First-principles data

| Formula | Space group | Method | Remark | Energy of mixing from HfSe2 and HfTe2 in the P-3m1 structure [meV/atom] |
|---|---|---|---|---|
| Hf$_{2}$TeSe$_{3}$ | Cm, No. 8 | MS2 | doubtful: it includes the strain energy of another functional's geometry | 5.604 |
| Hf$_{2}$Te$_{3}$Se | Cm, No. 8 | HSEsol | doubtful: it includes the strain energy of another functional's geometry | 5.850 |